{"formula": "trigonal PbCdF₆", "sg": "P3̄1c", "xc": "r2SCAN", "electron effective mass in the ab plane [m_e]": 0.65, "m_e* along c [m_e]": 0.57}
{"formula": "monoclinic TlLa₂InO₆", "sg": "P2₁/c", "xc": "r2SCAN", "EFG tensor eigenvalue V_zz for In [×10²¹ V/m²]": -2.65, "In quadrupolar asymmetry parameter η_Q": 1, "magnitude of e²qQ/h at the In site [MHz]": 49.4, "highest zero-field quadrupole resonance frequency of the In nuclei [MHz]": 7.53}
{"formula": "monoclinic RbAg₃S₂", "sg": "C2/m", "xc": "HSE06", "calculated minimum direct energy gap [eV]": 1.23, "calculated electronic band gap E_g with SOC included [eV]": 1.15}
{"formula": "tetragonal KLaZrO₄", "sg": "P4̄2₁m", "xc": "r2SCAN", "EFG tensor eigenvalue V_zz for K [×10²¹ V/m²]": -0.39, "K quadrupolar asymmetry parameter η_Q": 0.78, "magnitude of e²qQ/h at the K site [MHz]": 0.564, "highest zero-field quadrupole resonance frequency of the K nuclei [MHz]": 0.309, "EFG tensor eigenvalue V_zz for La [×10²¹ V/m²]": -11.5, "La quadrupolar asymmetry parameter η_Q": 0.60}
{"formula": "orthorhombic Cs₂PbBr₃Cl", "sg": "Immm", "xc": "r2SCAN shifted to the HSE06 gap+SOC", "index of refraction along a at a wavelength of 589 nm": 2.11, "refractive index n_b at 589 nm": 2.43, "n (E ∥ c, λ = 589 nm)": 1.97}
{"formula": "Lu-123 (Ba₂LuCu₃O₇)", "xc": "r2SCAN", "K_0 [GPa]": 127}
{"formula": "tetragonal CaRuIrAs₂", "sg": "I4̄m2", "xc": "r2SCAN", "free-carrier plasma energy without interband screening [eV]": 3.92, "lowest volume plasmon energy E_p [eV]": 19.41, "solar absorptance α_s (opaque) [%]": 50, "luminous transmittance of a 10 nm thick film [%]": 31, "spectral width of the hyperbolic regime [eV]": 0.00, "interband ε_2 averaged over 800–2500 nm": 18}
{"formula": "RhNbO4", "sg": "P2/c", "xc": "r2SCAN", "K_0 [GPa]": 227}
{"formula": "rhombohedral Hg₂SnCl₂", "sg": "R3̄m", "xc": "r2SCAN+rVV10", "EFG tensor eigenvalue V_zz for Sn [×10²¹ V/m²]": 3.51, "Sn quadrupolar asymmetry parameter η_Q": 0.00, "EFG tensor eigenvalue V_zz for Cl [×10²¹ V/m²]": -0.98, "Cl quadrupolar asymmetry parameter η_Q": 0.00, "magnitude of e²qQ/h at the Cl site [MHz]": 1.94, "highest zero-field quadrupole resonance frequency of the Cl nuclei [MHz]": 0.971}
{"formula": "Mn(H2SO4)2(HSO4)2", "sg": "P21/c", "xc": "r2SCAN+U+rVV10", "slope of E_g versus pressure [meV/GPa]": 5.9, "calculated V(dE_g/dV) [eV]": -0.11, "calculated a_V (lowest direct gap) [eV]": -0.14, "logarithmic volume derivative of the magnetic moment": 0.00, "K [GPa]": 19.3}
{"formula": "monoclinic Li₂NpTe₃", "sg": "C2/m", "xc": "r2SCAN+rVV10", "magnitude of the Np spin magnetic moment with spin-orbit coupling [μB]": 3.11}
{"formula": "monoclinic BaB₂S₄", "sg": "Cc", "xc": "r2SCAN", "electron band mass [m_e]": 1.30}
{"formula": "K2ReBr4F2", "sg": "C2/m", "xc": "r2SCAN+rVV10", "n-type DOS effective mass [m_e]": 9.3, "effective density of states for electrons at T = 300 K [cm⁻³]": 7.1e+20, "spacing of the two lowest conduction bands in the spin channel of the CBM [eV]": 0.60, "effective mass (holes) [m_e]": 3.5, "valence-band density-of-states effective mass [m_e]": 4.2, "effective density of states in the valence band at 300 K [cm⁻³]": 2.1e+20}
{"formula": "orthorhombic MgZr₂In₅", "sg": "Pbam", "xc": "r2SCAN", "CIELAB lightness L*": 80, "redness (a*)": -4, "b* coordinate in CIELAB colour space": 1, "chroma C*": 4}
{"formula": "tetragonal La₂MgAu₄Ga₃", "sg": "P4̄m2", "xc": "r2SCAN", "volume per atom [Å³ per atom]": 21}
{"formula": "monoclinic C₈H₁₆N₆S₂", "sg": "C2/c", "xc": "r2SCAN+rVV10 shifted to the HSE06 gap", "refractive index at 29° from [001] at a wavelength of 589 nm": 1.68, "refractive index n_b at 589 nm": 1.77, "RI at 589 nm (vibration direction 13° from a)": 1.98}
{"formula": "PtGaGe", "sg": "F-43m", "xc": "r2SCAN", "450 nm reflectance [%]": 51, "550 nm reflectance [%]": 52, "633 nm reflectance [%]": 59, "650 nm reflectance [%]": 60}
{"formula": "rhombohedral SrPd₂Al", "sg": "R3̄m", "xc": "r2SCAN", "electron occupation of the 4d subshell per palladium atom": 9.5, "barycentre of the filled part of the Pd 4d band referenced to the Fermi energy [eV]": -3.17, "electron occupation of the 3p subshell per aluminum atom": 2.3, "barycentre of the filled part of the Al 3p band referenced to the Fermi energy [eV]": -2.78}
{"formula": "monoclinic Y₆PtSe₅", "sg": "C2/m", "xc": "r2SCAN", "mean Y Bader volume [Å³]": 15.9, "mean Pt Bader volume [Å³]": 37.2, "mean Se Bader volume [Å³]": 32.4}
{"formula": "monoclinic FeVO₄", "sg": "C2/m", "xc": "r2SCAN+U", "effective electron mass in the b direction [m_e]": 2.4, "electron effective mass along an axis tilted 20 degrees from [101] [m_e]": 3.9, "electron effective mass along an axis tilted 14 degrees from [101̄] [m_e]": 21}
{"formula": "DyCdGa", "sg": "P-62m", "xc": "r2SCAN", "PDOS(E_F) of dysprosium 5d orbitals per eV per atom of Dy": 0.25, "PDOS(E_F) of cadmium 4d orbitals per eV per atom of Cd": 0.003, "PDOS(E_F) of gallium 4s orbitals per eV per atom of Ga": 0.002, "PDOS(E_F) of gallium 4p orbitals per eV per atom of Ga": 0.076}
{"formula": "Hf5ZnSn3", "sg": "P63/mcm", "xc": "r2SCAN", "absorption cross section per particle volume (C_abs/V) for a small sphere immersed in water, 400 to 700 nm [μm²/μm³]": 14, "absorption cross section per particle volume (C_abs/V) for a small sphere immersed in water, 700 to 1350 nm [μm²/μm³]": 5.8}
{"formula": "cubic Ra₂ScIrO₆", "sg": "Fm3̄m", "xc": "r2SCAN", "electron occupation of the 3d subshell per scandium atom": 1.3, "barycentre of the filled part of the Sc 3d band referenced to the Fermi energy [eV]": -3.89, "electron occupation of the 5d subshell per iridium atom": 6.4, "barycentre of the filled part of the Ir 5d band referenced to the Fermi energy [eV]": -4.52, "electron occupation of the 2p subshell per oxygen atom": 5.1, "barycentre of the filled part of the O 2p band referenced to the Fermi energy [eV]": -3.44}
{"formula": "C22H28CuN2O10", "sg": "P-1", "xc": "r2SCAN+rVV10", "calculated minimum direct energy gap [eV]": 1.76}